Computed values

bare W(110) versus 4H-SiC(0001), with one OH on each top Si atom, initial uptake of tetrakis(dimethylamido)hafnium after the inhibitor aniline (100 Pa; a layer with a one-molecule gap in each cell wherever it stays), at 10 Pa precursor; transition-state theory on r2SCAN+rVV10 (no better than guessing on published processes) (remark: this method missed its lab check on sticking probabilities; first steps on ideal surfaces, not a film's selectivity; this approach missed its lab check on selectivity; uptake on W(110) may be too high; uptake on hydroxylated SiC may be too high); log10(rate on W(110) / rate on hydroxylated SiC) at 150 °C: 0.0; log10(rate on W(110) / rate on hydroxylated SiC) at 250 °C: 0.4; log10(rate on W(110) / rate on hydroxylated SiC) at 350 °C: 2.0